Simulation summary

SrFe2O4 (Cmc2_1, #36) by DFT-r2SCAN -> largest site-resolved magnetic moment 3.48 μB, magnetisation μ_0M 0.00 T, E(lowest non-FM order) − E(FM) -446 meV per magnetic atom
Ca2Tm2Cu5O10 (P2_1/c, #14) by r2SCAN+U (remark: 4f moments left out) -> largest site-resolved magnetic moment 0.66 μB, magnetisation μ_0M 0.00 T, E(lowest non-FM order) − E(FM) -5 meV per magnetic atom
V4P7 (P-4m2, #115) by DFT-r2SCAN (remark: the magnetic order is undecided) -> largest site-resolved magnetic moment 0.85 μB, magnetisation μ_0M 0.00 T, magnitude of the spin polarisation of the Fermi-level density of states 0.00 %, E(lowest non-FM order) − E(FM) 0.0 meV per magnetic atom
trirutile LiFe2F6 (P4_2nm, #102) by r2SCAN+U -> largest site-resolved magnetic moment 4.08 μB, magnetisation μ_0M 0.00 T, E(lowest non-FM order) − E(FM) -36 meV per magnetic atom
CaNiSi2O6 clinopyroxene by r2SCAN+U -> largest site-resolved magnetic moment 1.73 μB, magnetisation μ_0M 0.00 T, E(lowest non-FM order) − E(FM) -2 meV per magnetic atom
Tb4YN3 (R3m, #160) by DFT-r2SCAN (remark: 4f moments left out) -> largest site-resolved magnetic moment 0.26 μB, magnetisation μ_0M 0.00 T, magnitude of the spin polarisation of the Fermi-level density of states 0.00 %, E(lowest non-FM order) − E(FM) -8 meV per magnetic atom
Fe7Ge (Im-3m, #229) by DFT-r2SCAN -> largest site-resolved magnetic moment 2.78 μB, magnetisation μ_0M 2.21 T, magnitude of the spin polarisation of the Fermi-level density of states 14 %, E(lowest non-FM order) − E(FM) 232 meV per magnetic atom
Gd2SbO2 (Cmce, #64) by DFT-r2SCAN -> largest site-resolved magnetic moment 6.84 μB, magnetisation μ_0M 0.00 T, E(lowest non-FM order) − E(FM) -7 meV per magnetic atom
NiPdO3 (R-3, #148) by DFT-r2SCAN -> largest site-resolved magnetic moment 1.55 μB, magnetisation μ_0M 0.00 T, E(lowest non-FM order) − E(FM) -15 meV per magnetic atom
TiZn4 (R-3m, #166) by DFT-r2SCAN -> largest site-resolved magnetic moment 0.66 μB, magnetisation μ_0M 0.00 T, magnitude of the spin polarisation of the Fermi-level density of states 0.00 %, E(lowest non-FM order) − E(FM) -12 meV per magnetic atom
K4ZnMnV4O14 (P-4, #81) by r2SCAN+U (remark: the magnetic order is undecided) -> largest site-resolved magnetic moment 4.01 μB, magnetisation μ_0M 0.14 T, E(lowest non-FM order) − E(FM) 0.0 meV per magnetic atom
Sr6V5ReO18 (P4/mmm) by DFT-r2SCAN (remark: the magnetic order is undecided) -> largest site-resolved magnetic moment 0.82 μB, magnetisation μ_0M 0.00 T, magnitude of the spin polarisation of the Fermi-level density of states 0.00 %
Fe2VF6 (P4_2/mnm, #136) by r2SCAN+U -> largest site-resolved magnetic moment 3.46 μB, magnetisation μ_0M 0.00 T, E(lowest non-FM order) − E(FM) -19 meV per magnetic atom
Ba2N (P-6m2) by rev-vdW-DF2 (remark: the magnetic order is undecided) -> largest site-resolved magnetic moment 0.17 μB, magnetisation μ_0M 0.03 T, magnitude of the spin polarisation of the Fermi-level density of states 19 %
Ba3SrCa4 (Im-3m) by DFT-r2SCAN -> largest site-resolved magnetic moment 0.02 μB, magnetisation μ_0M 0.01 T, magnitude of the spin polarisation of the Fermi-level density of states 8 %, E(lowest non-FM order) − E(FM) 31 meV per magnetic atom
VO (Cmcm, #63) by r2SCAN+U -> largest site-resolved magnetic moment 2.11 μB, magnetisation μ_0M 0.00 T, E(lowest non-FM order) − E(FM) -508 meV per magnetic atom
Dy11Mn12C18 (I-43m) by DFT-r2SCAN (remark: 4f moments left out; the magnetic order is undecided) -> largest site-resolved magnetic moment 1.70 μB, magnetisation μ_0M 0.07 T, magnitude of the spin polarisation of the Fermi-level density of states 79 %, E(lowest non-FM order) − E(FM) -38 meV per magnetic atom
LuCoGe (P-62m) by DFT-r2SCAN (remark: the magnetic order is undecided) -> largest site-resolved magnetic moment 1.61 μB, magnetisation μ_0M 0.00 T, magnitude of the spin polarisation of the Fermi-level density of states 0.00 %, E(lowest non-FM order) − E(FM) -84 meV per magnetic atom
MnGeO4 (Pmc21) by r2SCAN+U (remark: the magnetic order is undecided) -> largest site-resolved magnetic moment 2.64 μB, magnetisation μ_0M 0.58 T, E(lowest non-FM order) − E(FM) 0.2 meV per magnetic atom
Gd3YO6 (Ia-3, #206) by DFT-r2SCAN -> largest site-resolved magnetic moment 6.85 μB, magnetisation μ_0M 0.00 T, E(lowest non-FM order) − E(FM) -4 meV per magnetic atom
V3ZnC2 (P63/mmc) by DFT-r2SCAN (remark: the magnetic order is undecided) -> largest site-resolved magnetic moment 0.15 μB, magnetisation μ_0M 0.00 T, magnitude of the spin polarisation of the Fermi-level density of states 0.00 %, E(lowest non-FM order) − E(FM) -1 meV per magnetic atom
Cs3NiO3 (Pbca) by r2SCAN+U (remark: the magnetic order is undecided) -> largest site-resolved magnetic moment 1.84 μB, magnetisation μ_0M 0.00 T, E(lowest non-FM order) − E(FM) 0.0 meV per magnetic atom
GdTiMoO6 (P21/m) by r2SCAN+U -> largest site-resolved magnetic moment 6.87 μB, magnetisation μ_0M 0.00 T, E(lowest non-FM order) − E(FM) -9 meV per magnetic atom
Bi4Ru3IrO14 (R-3m) by DFT-r2SCAN -> largest site-resolved magnetic moment 0.97 μB, magnetisation μ_0M 0.00 T, magnitude of the spin polarisation of the Fermi-level density of states 0.00 %, E(lowest non-FM order) − E(FM) -75 meV per magnetic atom